Calculated properties

LaYBiTe (R3m), neutral Y vacancy, 52-atom cell, from the pure elements by r²SCAN+SOC (remark: doubtful: it includes the strain energy of another functional's geometry) => ΔEf 1.7 eV
Mn₃V₂PtC₂ (No. 8) by DFT (r2SCAN) (remark: doubtful) => bulk modulus K 113 GPa
strontium iron niobate (Sr₂FeNbO₆) (No. 14), neutral missing O atom (V_O) (site 3 of 3), 40-atom supercell, referenced to the pure elements by DFT (r2SCAN) (remark: not the ground state) => ΔEf 4.5 eV
Ga3Al2NP4 (Cm), (010) surface, 3.7 Å film by DFT (LDA) (remark: doubtful: it includes the strain energy of another functional's geometry) => surface formation energy 0.8 J/m²
Nb3Si2 (P4/mbm) by hybrid DFT (HSE06) => mean density of states in a window of roughly ±0.4 eV centred on EF 0.447 states/eV per atom
WMo₂VSe₈ (No. 25), neutral W self-interstitial (Wᵢ), 24-atom supercell, referenced to the pure elements by MACE-MPA-0 (machine-learned potential) (remark: doubtful: it includes the strain energy of another functional's geometry) => ΔEf 4.0 eV
SrLa2Cu6 (P6/mmm), (10-10) surface, 6.4 Å film by AM05 (remark: doubtful: it includes the strain energy of another functional's geometry) => surface formation energy 1.4 J/m²
Cd₄HgSeTe₄ (No. 8), Zn-for-Cd substitution (Zn_Cd) (site 4 of 4), 1 of 12 replaced by hybrid DFT (HSE06) (remark: doubtful: it includes the strain energy of another functional's geometry) => ΔE_sub 0.0 eV